First-principles data

* SrZrGe2O7 in C2: DFT-HSE06 computed smallest direct gap 5.811 eV
* Ag2PbI4 in C2/m: DFT-HSE06 computed smallest direct gap 3.164 eV
* chalcopyrite BeGeP2: DFT-HSE06 computed smallest direct gap 1.945 eV
* AlNbO4 in I4_1md: DFT (LDA) computed smallest direct gap 2.019 eV
* cubic perovskite CsHgF3, biaxially strained by -1.2% in the (111) plane: LDA (VWN) computed smallest direct gap 2.494 eV
* YPb2BiO6 in C2/m: LDA (VWN) computed smallest direct gap 1.600 eV
* scheelite-type ZrGeO4: MS-PBEl computed smallest direct gap 4.455 eV
* chalcopyrite-type CuPN2, uniaxial ε_[001] = +2.4%, ε_⊥ = 0: DFT-HSE06 computed smallest direct gap 3.821 eV
* ordered Zn0.625Hg0.375S in P3m1: DFT-HSE06 computed smallest direct gap 1.352 eV
* GaBNAs in P-6m2, (0001) in-plane biaxial strain of -3%, no out-of-plane cell relaxation: HSE06+D3 computed smallest direct gap 0.594 eV, energy relative to the unstrained cell 55.32 meV/atom, mean in-plane stress, positive in tension -18.99 GPa
* B3NP2 in Imm2, uniaxial ε_[001] = +3.6%, ε_⊥ = 0: GW (G0W0@HSE06) computed smallest direct gap 2.373 eV
* ZnAlAsS in R3m: DFT-HSE06 computed smallest direct gap 2.279 eV
* SrLa2TiO6 in R-3, keeping the CaLa2TiO6 lattice: r2SCANh computed smallest direct gap 4.954 eV
* ZnSe in R3m: DFT-HSE06 computed smallest direct gap 2.369 eV [lab value: ZnSe (F-43m): band gap 2.58 eV (298 K, direct)]
* Mg2Pb4S3Se3 in Cm: DFT-HSE06 computed smallest direct gap 1.076 eV
* TiSiO4 in Cmmm: DFT-HSE06 computed smallest direct gap 2.659 eV
* In2Al5As4Sb3 in R3m: HSE12 computed smallest direct gap 0.598 eV
* K2HgSiSe4 in I-42m, uniaxial strain ∥ [001]: +1.2%: DFT-HSE06 computed smallest direct gap 2.792 eV
* AgPS in Pnma, -1.2% biaxial strain in the (001) plane: DFT-HSE06 computed smallest direct gap 1.065 eV, energy relative to the unstrained cell 1.570 meV/atom, mean in-plane stress, positive in tension -1.018 GPa
* AgSnGaF6 in P3, biaxially strained by +3% in the (0001) plane: DFT-HSE06 computed smallest direct gap 5.181 eV
* LiC2HO2 in P-1, uniaxial ε_[100] = +3%, ε_⊥ = 0: DFT-HSE06 (remark: doubtful: the step to a band edge, which was taken from another method's bands, may not hold here) computed smallest direct gap 4.744 eV
* HfSn2S6 in R-3: QSGW computed smallest direct gap 2.417 eV
* In2Ga3P3As2 in R3m, biaxially strained by +1.5% in the (11-20) plane: HSE03 computed smallest direct gap 0.502 eV, energy relative to the unstrained cell 5.001 meV/atom, mean in-plane stress, positive in tension 2.224 GPa
* B6P2AsSb3 in P3m1, biaxially strained by -2.4% in the (10-10) plane: DFT-HSE06 computed smallest direct gap 0.937 eV, energy relative to the unstrained cell 19.82 meV/atom, mean in-plane stress, positive in tension -9.358 GPa